r2SCAN predicts that β-PbO (Pbcm) has a density of 9.03 g/cm³ and an energy above competing phases of 9 meV/atom. In experiments on it, the density is 9.71 g/cm³ (orthorhombic).
r²SCAN+rVV10 gives cubic Cs2NaRhCl6 (Fm-3m, #225) a density of 3.79 g/cm³, an energy above competing phases of -4 meV/atom and a cohesive energy of 3.44 eV/atom.
PBEsol predicts that LaTcSi3 (I4mm) has a density of 5.86 g/cm³ and a states at Fermi level of 0.43 per eV per atom.
r2SCAN predicts that V3B4 (Immm) has a density of 5.51 g/cm³, a cohesive energy of 6.42 eV/atom and a states at Fermi level of 0.38 per eV per atom. Experiment gives V3B4 (Immm) a density of 5.44 g/cm³ (D7b, Mn3B4 type, X-ray density).
r2SCAN gives trigonal CaLaPt2Sb2 (P-3m1, #164) a density of 8.99 g/cm³, an energy above competing phases of 24 meV/atom, a cohesive energy of 4.93 eV/atom and a states at Fermi level of 0.41 per eV per atom.
r2SCAN predicts that trigonal Cs2Au3Zn3 (P3m1, #156) has a density of 7.45 g/cm³, an energy above competing phases of 23 meV/atom, a cohesive energy of 2.27 eV/atom and a states at Fermi level of 0.32 per eV per atom.
r2SCAN gives Sr2ZnN2 (I4/mmm) a density of 4.70 g/cm³ and a cohesive energy of 3.65 eV/atom.
r²SCAN+rVV10 predicts that tetragonal La2C3 (I4/mmm, #139) has a density of 6.22 g/cm³, an energy above competing phases of 58 meV/atom, a cohesive energy of 6.58 eV/atom and a states at Fermi level of 0.36 per eV per atom. When La2C3 (I-43d) is measured, the density is 6.08 g/cm³.
r²SCAN+rVV10 predicts that GeSbCl (P3m1) has a density of 4.14 g/cm³ and a cohesive energy of 3.10 eV/atom.
r2SCAN gives monoclinic KNO2 (Cm, #8) a density of 1.95 g/cm³, an energy above competing phases of 16 meV/atom and a cohesive energy of 3.81 eV/atom. Experimentally, it has a density of 1.915 g/cm³ (monoclinic).
r²SCAN+rVV10 predicts that orthorhombic CaY2Te2Se (Immm, #71) has a density of 5.49 g/cm³, an energy above competing phases of 77 meV/atom, a cohesive energy of 4.90 eV/atom and a states at Fermi level of 0.40 per eV per atom.
r2SCAN predicts that monoclinic NaCa3SbO6 (C2, #5) has a density of 3.93 g/cm³, an energy above competing phases of 125 meV/atom and a cohesive energy of 4.93 eV/atom.
r2SCAN predicts that hexagonal Sc2Zr12Ni10Cu41 (P-6, #174) has a density of 8.29 g/cm³, an energy above competing phases of 14 meV/atom, a cohesive energy of 4.56 eV/atom and a states at Fermi level of 0.51 per eV per atom.
r2SCAN predicts that monoclinic Cs6W2MoO12 (C2/m, #12) has a density of 4.93 g/cm³, an energy above competing phases of 2 meV/atom and a cohesive energy of 5.19 eV/atom.
r²SCAN+rVV10 predicts that monoclinic K3Cu4S4 (P2/m, #10) has a density of 3.59 g/cm³, an energy above competing phases of 17 meV/atom, a cohesive energy of 3.67 eV/atom and a states at Fermi level of 0.21 per eV per atom.
r²SCAN+rVV10 predicts that orthorhombic Ca4PdN3 (Amm2, #38) has a density of 3.30 g/cm³, a cohesive energy of 4.25 eV/atom and a states at Fermi level of 0.153 per eV per atom.